Compound	Space group	Functional	Mass that the first step takes up as Si [%]
HfZrO4	P2/c	r2SCAN	16.8